Simulation summary

MgPbO3 (Pm-3m, No. 221); MACE-MPA-0 (machine-learned potential); longitudinal speed of sound in a polycrystal: 5.493 km/s; transverse speed of sound in a polycrystal: 2.782 km/s; elastic Debye temperature: 380.3 K
rock-salt YSb (Fm-3m, No. 225), at the lattice parameters of YBi; CHGNet 0.3.0 (machine-learned potential); longitudinal speed of sound in a polycrystal: 2.949 km/s; transverse speed of sound in a polycrystal: 1.365 km/s; elastic Debye temperature: 144.2 K
Ca3CTe (Pm-3m, No. 221); GGA-PBEsol (remark: doubtful); longitudinal speed of sound in a polycrystal: 5.240 km/s; transverse speed of sound in a polycrystal: 3.208 km/s; elastic Debye temperature: 363.6 K
gamma-CuBr; PBEsol+D3(BJ) (remark: doubtful); longitudinal speed of sound in a polycrystal: 3.779 km/s; transverse speed of sound in a polycrystal: 1.372 km/s; elastic Debye temperature: 168.2 K [measured: longitudinal speed of sound = 3.33 km/s (single crystal, low temperature, resonant Brillouin scattering), Debye temperature = 207 K (300 K)]